With DFT (r2SCAN), we obtain for the rhombohedral Ba3Bi2O8(01-15) surface (R-3m, No. 166) (remark: perhaps lowered by a distortion) a surface energy σ of 0.52 J m⁻².